Simulation summary

Within r2SCAN, an O atom (bonded to 1 Ga and 2 Zn; 2.69 Å from the defect) at an O vacancy with one H 4.0 Å away (charge -1; as H on metal; the missing O was bonded to 2 Ga and 2 Zn; the metals nearest to the vacant site are Ga at 1.3 Å, Zn at 1.8 Å, Zn at 2.0 Å, Zn at 3.1 Å and Ga at 3.6 Å) in amorphous oxide with a metal composition of In:Ga:Zn = 1:3:6 (remark: not checked against measurements; a learned potential made the glass; metals trap two of the electrons, and in HSE06 such forms are almost never as stable as charge +1; includes a lasting rearrangement of the glass; without the cell's charged background, about 0.2 eV higher per unit of positive charge; with the core hole its sign may differ) is found to have an initial-state O 1s binding-energy shift (relative to its element's mean in the defect-free film) of -0.47 eV and an initial-state O 1s binding-energy shift (relative to the same atom without the defect) of 0.01 eV.
Cleavage through a sheet of C on N sites in the (10-10) plane of AlN (space group P63mc) (wurtzite structure, 1.62 C per nm² or 1 per 4 primitive cells of the plane, neutral cell, cut between atomic planes 1.79 Å apart, with Al and N outermost on both sides) was studied in r2SCAN+rVV10 on r2SCAN geometries (remark: not checked against measurements), where its change in the rigid work of separation per C atom (from the pure crystal's) equals -0.77 eV, its peak traction (in rigid separation, estimated at r2SCAN's peak opening) equals 44.7 GPa and its relative change in the peak traction (from the pure crystal's, estimated at r2SCAN's peak opening) equals -1.4 %.
Within r2SCAN+rVV10//rev-vdW-DF2, Al(Me-amd)(C2H5)2 adsorbed on Al/Ir-terminated IrAl(110) (Me-amd: N,N'-dimethylacetamidinate) (remark: the same calculation in rev-vdW-DF2 missed its lab check on binding energies) is found to have a harmonic free energy of adsorption at 10 Pa (300 °C) of -0.32 eV and a harmonic free energy of adsorption at 10 Pa (400 °C) of 0.04 eV.
Within r2SCAN ΔSCF on r2SCAN+rVV10 geometries, an O atom (in C6H5CoO; bonded to C, and to 3 Ti of the surface) of the adsorbed product of the step CoCp(CO)2 → Co(C5H5)(CO)* + CO* on bare Ti(0001) (coverage 0.84 per nm²) (remark: its lab check passed, but had no case like this; the product may have lower forms) is found to have a core-level O 1s binding energy (from the Fermi level, calibrated to one measured line) of 532.15 eV.
La on Hf's site next to interstitial Cu in monoclinic HfO2 (space group P21/c) (charge +2) was studied in r2SCAN (remark: such values missed their lab check), where its initial-state O 1s binding-energy shift from the perfect crystal (one atom 3.3 Å from the defect's centre) equals -0.09 eV, its initial-state O 1s binding-energy shift from the perfect crystal (one atom 3.4 Å from the defect's centre) equals 0.48 eV, its initial-state O 1s binding-energy shift from the perfect crystal (one atom 3.5 Å from the defect's centre) equals 0.63 eV, its initial-state O 1s binding-energy shift from the perfect crystal (one atom 3.6 Å from the defect's centre) equals 1.75 eV, its initial-state O 1s binding-energy shift from the perfect crystal (one atom 3.9 Å from the defect's centre) equals 0.08 eV and its initial-state O 1s binding-energy shift from the perfect crystal (one atom 4.2 Å from the defect's centre) equals 0.03 eV.
Within r2SCAN, S on N's site next to interstitial F in wurtzite GaN (space group P63mc) (charge 0, Cs symmetry, local vibrational mode: the 7th highest of 7, mostly of atoms other than the defect's F, in a phonon gap) is found to have a share of the mode's kinetic energy (on an S 2.35 Å from the defect's F) of 0.68, a share of the mode's kinetic energy (on a nearby Ga, the higher in share of 2 such) of 0.12, a share of the mode's kinetic energy (on a nearby Ga, the lower in share of 2 such) of 0.10 and a share of the mode's kinetic energy (on the defect's F) of 0.04.
Within rev-vdW-DF2, an ordered monolayer of the amine C18H39N (R-NH2 → RNH2*, R = octadecyl) on (0001) face of bare ruthenium (areal density 3.97 nm⁻², 1-molecule supercell) (remark: this kind of calculation missed its lab check; such tilts were far too large) is found to have a tilt of the tails from the surface normal of 46 degrees.
Within r2SCAN, the S-Si pair (SAs–SiGa) in zinc-blende GaAs (charge 0, C3v symmetry, local vibrational mode: the highest of 3, shared by the defect's S and Si, 2-fold degenerate) is found to have a share of the mode's kinetic energy (on an As 2.44 Å from the defect's Si, the lower in share of 2 such) of 0.02.
wurtzite ZnO with Sn on 2.08% of the cation sites and compensating vacancies on 2.08% of the cation sites (stress-free, one quasi-random Zn46SnO48 cell) was studied in r2SCAN (remark: not checked against measurements), where its static permittivity perpendicular to c (at fixed strain) equals 9.03 and its static permittivity along c (at fixed strain) equals 10.05.
Within HSE06, V_P close to the coherent In0.5Ga0.5P/GaAs(001) heterointerface, In0.5Ga0.5P strained to GaAs (in the In0.5Ga0.5P, 3.5 Å away from interface 1, site bonded to 2 gallium and 2 indium atoms) (remark: one site in one model; one charge is only metastable; includes a wider rearrangement of the stack; not converged with the cell's size; this method missed its lab check) is found to have a transition level above valence band of GaAs (-1/-3) of 1.35 eV, a transition level below conduction band of GaAs (-1/-3) of -0.10 eV, a transition level above valence band of In0.5Ga0.5P (-1/-3) of 1.70 eV, a transition level below conduction band of In0.5Ga0.5P (-1/-3) of 0.06 eV, a transition level above valence band of GaAs (-2/-3) of 1.32 eV and a transition level below conduction band of GaAs (-2/-3) of -0.08 eV.
A surface S atom (bonded to H, and to 2 O of the adsorbate; 0.9 Å above the adsorbate-free surface's top heavy atom) beside reacted O3 (split into HO2 (with H from the slab, on S) and HOS (with SH from the slab, on Zn)) on zinc-blende ZnS(110) at 1 ML H2S (one per top Zn), a third of it split into SH and H (areal coverage of 0.82 per square nanometer) was studied in r2SCAN on r2SCAN+rVV10 geometries (remark: the surface is metastable, as it has a lower form; other products may be lower), where its Bader charge of S (ground state) equals 1.85 e.
Within RPBE, C diffusion along the coincidence interface of Mo(001) with TiN(001) (matched at 8:9 surface cells, rotated by 45°, TiN strained by -0.7% and -0.7%) (remark: the same calculation in r2SCAN missed its lab check; an idealized interface) is found to have a migration barrier of the interstitial C (along [010]) of 2.08 eV and a migration barrier of the interstitial C (along [-100]) of 2.08 eV.
One Ar atom in Sc2O3 in the amorphous state was studied in r2SCAN+rVV10 (remark: not checked against measurements; a learned potential made the glass), where its solution energy at the lowest site (from the free gas, negative if bound, median over 5 cells) equals 1.94 eV and its solution energy at the lowest site with zero-point energy (from the free gas, negative if bound, median over 5 cells) equals 1.97 eV.
As on Si's site next to Ti on Si's site in 4H-SiC (space group P63mc) (4H polytype, charge 0, spin 1/2, on the hexagonal site of Si and the quasi-cubic site of Si, about Cs symmetry, nucleus: Si with 4 C at 1.84 to 1.91 Å, 3.0 Å from the atom with the most spin) was studied in HSE06 (remark: the isotropic part lacks core polarization), where its principal ²⁹Si hyperfine value (smallest in size) equals -45.5 MHz, its principal ²⁹Si hyperfine value (middle in size) equals -46.0 MHz and its principal ²⁹Si hyperfine value (largest in size) equals -50.3 MHz.
an Ga3-coordinated Se that takes the place of an N dangling-bond atom near the interface of SiO2 deposited on polar-face GaN (depth 1.1 Å in the GaN, N-polar (000-1) face against SiO2, interface 2) was studied in r2SCAN (remark: one site in one model; one charge is only metastable; the same calculation in HSE06 missed its lab check), where its transition level above valence band of GaN (+1/0) equals -0.02 eV.
Within optB88-vdW//rev-vdW-DF2, MoF5 adsorbed on Si-terminated Mo3Si(110) precovered with 8.9 Si per nm² (1.35 nm² cell) (remark: the same calculation in rev-vdW-DF2 missed its lab check on clean surfaces; an adsorbed state may be short-lived) is found to have a change in adsorption energy from the clean surface (positive if weaker) of 0.93 eV.
Within PBE0-D3(BJ)//ωB97X-D3(BJ), the reactant complex of the gas-phase protolysis PtCl2(CO)2 + (CH3)2NNH2 → Pt(CH3N(CH3)NH)Cl(CO)2 + HCl (singlet) (remark: not checked against measurements) is found to have an enthalpy at 298 K relative to the separated reactants of -37.9 kJ/mol.
Within r2SCAN, InAs (space group No. 216) (relaxed [111] tensile loading at a fixed hydrostatic pressure of 8 GPa, with the pressurized crystal as the stress and strain reference) is found to have a distance between the In-As neighbours that the load stretches most (at 0% tensile strain) of 2.552 Å, a distance between the In-As neighbours that the load stretches most (at 1% tensile strain) of 2.559 Å, a distance between the In-As neighbours that the load stretches most (at 2.5% tensile strain) of 2.571 Å, a distance between the In-As neighbours that the load stretches most (at 5% tensile strain) of 2.595 Å, a distance between the In-As neighbours that the load stretches most (at 7.5% tensile strain) of 2.624 Å and a distance between the In-As neighbours that the load stretches most (at 10% tensile strain) of 2.658 Å.
The reaction O-H* + Sn(tBu)(NMe2)3 → O-Sn(tBu)(NMe2)2* + HNMe2 (first ligand exchange) on hydroxylated bixbyite In2O3(111) with 3.4×10¹⁴ cm⁻² bridging OH groups (1.78 nm² simulation cell) was studied in HSE06-D3(BJ)//r2SCAN+rVV10 (remark: not checked against measurements), where its adsorption energy before reaction (negative if bound) equals -1.76 eV, its reaction energy (from the separated reactants to the separated products) equals -1.14 eV, its reaction energy (from the separated reactants to the separated products, at the best site found) equals -2.11 eV, its reaction energy (from the separated reactants to the adsorbed products, before desorption) equals -1.83 eV and its desorption energy of the gaseous product equals 0.69 eV.
Within LDA, wurtzite GaN containing 4.17 at.% chromium relative to total cations (unstressed, disorder represented by a single Ga46Cr2N48 quasirandom cell) (remark: the same calculation in HSE06 missed its lab check) is found to have a computed band gap (counting any defect levels) of 0.01 eV.
Within LC-ωPBE-D3(BJ)/SMD//B3LYP-D4, the breaking of the Y-O bond in a cluster model of Y2O3, YF2(H2O)-OY(OH)2(H2O), by HF with H3O⁺ participation in the aqueous phase (3 additional explicit water molecules, 1 M preassociated etchant, incoming ligand binds to the metal first) (remark: this method missed its lab check; includes the metal's uptake of water; the metal may hold too few waters; forms with a further bridge, which can be much lower, were left out) is found to have a Gibbs energy of the reactant complex relative to the separated reactants (25 °C) of -190.7 kJ/mol, a Gibbs energy of the first transition state relative to the separated reactants (Y-F forms, 25 °C) of -168.0 kJ/mol and a Gibbs energy of the product complex relative to the separated reactants (25 °C) of -195.1 kJ/mol.
Within HSE06, an O atom (bonded to 1 Ga at 1.90 Å, 1 Zn at 1.99 Å and 1 Hf at 2.03 Å; 3.1 Å from the defect's centre; 0.2 Å into the amorphous InGa3Zn2O8 from the interface) at a Ga vacancy with added 3 H (charge 0; 2.5 Å into the amorphous InGa3Zn2O8 from the interface) in a stack of amorphous HfO2 on amorphous InGa3Zn2O8 (remark: one small model of the interface) is found to have an intrinsic-atomic-orbital (IAO) charge of O (ground state) of -0.95 e.
The reaction AsH2C(CH3)3(g) → AsHC(CH3)3* + H* (dissociative adsorption) at the two atoms of one dimer (bare As and bare As) on clean AlAs(001)-c(4×4)β (the dimer is the middle one of its block, 1.28 nm² cell) was studied in transition-state theory on r2SCAN+rVV10 (remark: this method missed its lab check on barriers), where its log10 of the rate constant of crossing the barrier in s⁻¹ (from the adsorbed state, 400 °C) equals 0.2, its log10 of the rate constant of crossing the barrier in s⁻¹ (from the adsorbed state, 550 °C) equals 2.5 and its log10 of the rate constant of crossing the barrier in s⁻¹ (from the adsorbed state, 700 °C) equals 4.1.
vacancy-compensated Zn-doped Pca2₁ ZrO2, Zn on 3.12% of cation sites and vacancies on 1.56% of O sites (biaxially strained (-2%) (111) film, single Zr31ZnO63 SQS, coherent polarization reversal by exchange of the polar and nonpolar spacer layers) was studied in r2SCAN (remark: the same calculation in r2SCAN+rVV10 missed its lab check; real films switch at far lower fields), where its intrinsic coercive field from the path's steepest slope (forward) equals 6.8 MV/cm and its intrinsic coercive field from the path's steepest slope (backward) equals 3.9 MV/cm.